Calculated properties

[r2SCAN with semicore states] amorphous Ga-Zn oxide (Ga:Zn = 2:1), Ga atom (bonded to 4 O at 1.80 to 1.90 Å), defect-free, quenched sample 2 (remark: such values missed their lab check; a learned potential made the glass): C_Q (e²qQ/h) of ⁷¹Ga = -17.5 MHz
[HSE06 on r2SCAN geometries] a-InGaZnO (In:Ga:Zn = 2:2:1), O atom (bonded to 2 In and 2 Ga at 1.82 to 2.26 Å), defect-free, melt-quenched sample 5 (remark: such values missed their lab check; a learned potential made the glass): oxygen-17 quadrupolar coupling C_Q = -3.03 MHz
[PBEsol ΔSCF on r2SCAN+rVV10 geometries] Si-terminated bare CoSi2(111) surface (outermost trilayer Si-Co-Si), surface Co atom (bonded to 6 Si, and to C and Al of the adsorbate; 0.1 Å below the adsorbate-free surface's top heavy atom) beside intact adsorbed AlMe3, 0.91 nm⁻² coverage (remark: its lab check passed, but had no case like this; at best metastable, as a reacted form is lower): cobalt 2p3/2 core-electron binding energy shift (ΔCEBE) from the same level in the substrate = -0.15 eV
[HSE06 on r2SCAN geometries] amorphous InGaZnO4, Ga atom (bonded to 4 O; 3.60 Å from the defect) at an O vacancy (charge +2; the missing O was bonded to 2 In and 1 Zn; nearest metals In at 2.0 Å, In at 2.1 Å, Zn at 2.8 Å, Zn at 3.5 Å and Ga at 3.6 Å) (remark: such values missed their lab check; a learned potential made the glass; includes a lasting rearrangement of the glass; the sign means little, as η is near 1): C_Q (e²qQ/h) of ⁷¹Ga = 14.6 MHz
[HSE06] oxygen vacancy near the SiO2/Si(110) interface, 0.2 Å into a-SiO2 from interface 1, 2 Si neighbors, EF = E_VBM(Si), O2 molecule reference (remark: one site in one model; not checked against measurements): E^f (q = +1) = 6.05 eV, E^f (q = 0) = 4.43 eV
[r2SCAN+rVV10//rev-vdW-DF2] reaction MoH2Cp2(g) + 20 H2O(g) → Mo(s) + 10 CO2(g) + 26 H2(g) (remark: this method missed its lab check, putting depositions too far uphill): electronic contribution to the reaction energy = 10.07 eV, ΔG at 200 °C with each gas at 1 bar = -1.89 eV, ΔG at 300 °C with each gas at 1 bar = -3.47 eV, ΔG at 400 °C with each gas at 1 bar = -5.13 eV
[ωB97M-V//r2SCAN+rVV10] hydroxylated β-Ga2O3(010) with 5.8 terminal and 5.8 bridging OH/nm², reaction O-H* + MoO2Cl2 → O-MoO2Cl* + HCl (first ligand exchange), 1.37 nm² surface cell (remark: r2SCAN+rVV10 missed its lab check on barriers; a higher saddle may lie on the way): Ea from the adsorbed state = 1.25 eV, ΔETS with reactants at infinite separation as reference = -0.50 eV, backward barrier from the adsorbed products = 0.78 eV
[PBE0-D3(BJ) on r2SCAN+rVV10 geometries] amorphous SiOC (9 at.% C, no H, modeled as Si42C10O64), one triplet O2 molecule, lowest-energy site in one cell, centered 3.04 Å from the nearest atom of the pristine glass, shortest O–O contact 3.04 Å (remark: not checked against measurements; the glass is a bond-switching model; the search can miss sites where the gas takes an electron or reacts): ΔE_sol (free gas → dissolved state, negative if exothermic) = -0.22 eV